Crystal  System  Method  Remark  C_Q (e²qQ/h) of ²H [MHz]  Quadrupolar asymmetry
amorphous InGaZnO4  H atom (of a hydroxyl; nearest O at 0.985 and 1.76 Å; its O has Ga at 1.86 Å (which has 4 O), Zn at 2.04 Å (4 O), Zn at 2.48 Å (5 O)) at interstitial H (charge +1; as a hydroxyl; nearest metals Zn at 2.3 Å, Ga at 2.5 Å, Zn at 2.6 Å, Ga at 2.7 Å and Zn at 3.4 Å)  r²SCAN  such values missed their lab check, which had only other elements; a learned potential made the glass  0.228  0.06